DFT results

According to HSE06@PBE, HfO<sub>6</sub>Sr<sub>2</sub>Zr (Pmm2) has a theoretical E<sub>g</sub> of 5.4 eV.
According to LDA, Co<sub>2</sub>FeMn (P2/m) has an electronic density of states near the Fermi level (within about 0.2 eV) of 1.027 states/eV per atom, an avg. Fermi velocity v<sub>F</sub> of 2.662 10⁵ m/s, a spin polarization near E<sub>F</sub> of -4.07 % and a largest atomic spin magnetic moment of 2.650 μB.
According to PBEsol, NbSi<sub>4</sub>Ti (F222) has a cell volume per atom of 14 Å³/atom.
At the r2SCAN level, AgCo (P-6m2) (remark: doubtful: it includes the strain energy of another functional's geometry) shows a formation energy from the elements of 0.4 eV/atom.